DFT results

ordered In₀.₅Al₀.₅P₀.₅As₀.₅ (P3m1), +1% biaxial strain in the (0001) plane / DFT (PBEsol) / lowest optical phonon at the zone centre (negative if imaginary): 59.09 cm⁻¹
Pb3Hf2SnO9 (P4mm) / r2SCAN+rVV10 / mean electron mass: 0.33 electron masses